Simulation summary

With RPBE//r2SCAN+rVV10, we obtain for the reaction Ga(acac)2* + Hacac(g) → Ga(acac)3* + H* (on O) at a top Ga atom (originally bonded to 3 O) on bare β-Ga2O3(010) (1.37 nm² cell) (remark: not checked against measurements; a state may be metastable; crowded by its periodic images; the surface is metastable, as it has a lower form) a reaction energy of the ligand's uptake of 0.51 eV. Calculations on the reaction HfH* + Cl* + H2(g) → HfH2* + HCl(g) at a top Hf atom (originally bonded to 4 O and 3 Cl) on chlorinated monoclinic HfO2(-111), with 9.2 Cl per nm² (1.31 nm² cell) with rev-vdW-DF2//r2SCAN+rVV10 (remark: not checked against measurements; includes the strain of a crowded layer; may include a rearrangement of the surface) yield a reaction energy of the ligand's uptake of 0.96 eV.